compound, symmetry, system, functional, incompressibility [GPa]
double perovskite Cs2AgInBr6, Fm-3m, on the lattice of Cs2AgBiBr6, PET-OMAD-S (machine-learned potential), 19
ordered AlP0.5Sb0.5, "P-4m2, #115", -, PBEsol, 67
Mo2CSi, "Pmm2, #25", -, PBEsol, 251
YScP2O8, "I-4m2, #119", -, PET-OMAD-S (machine-learned potential), 147
half-Heusler LiCdN, -, -, PET-OMat-S (machine-learned potential), 106
ordered Mg0.5Zn0.5Se, "R-3m, #166", -, PET-MAD-S 1.6 (machine-learned potential), 71
AlB2P3, "Imm2, #44", -, PET-OMAD-S (machine-learned potential), 128
BaAlSi, P-6m2, -, PBEsol, 52